Computed values

Compound & Symmetry & Case & Theory & Remark & Binding energy to the dislocation in charge state 0 (positive = attractive) [eV] & Binding energy to the dislocation in charge state +1 (positive = attractive) [eV] & Binding energy to the dislocation in charge state -1 (positive = attractive) [eV] \\
\hline
silicon carbide & P6$_{3}$mc, No. 186 & N in an interstitial site at the Si core of the sessile vacancy-type Frank partial, 4H, 1/4[0001] Burgers vector, ⟨11-20⟩ line, (0001) fault, lowest core configuration found, one defect per 12.3 Å of dislocation line & HSE06 on r2SCAN geometries & the same calculation in r2SCAN missed its lab check in Si; the clean core has a lower form, which was corrected for & 5.04 & 5.52 & 5.09 \\